Simulation summary

formula	symmetry	system	functional	remark	m_e* [m_e]
2H-YCuO2	-	+2.4% (10-10) biaxial strain, out-of-plane dimension fixed	r²SCAN	-	0.71
BeP2	P21/c	+0.5% biaxial strain in the (010) plane	GLLB-SC	doubtful	0.49
hexagonal La2O3	P-3m1	-2% uniaxial strain along [11-20]	BLYP	-	1.40
CsScS2	P63/mmc	at 2 GPa	r2SCAN+SOC	-	0.55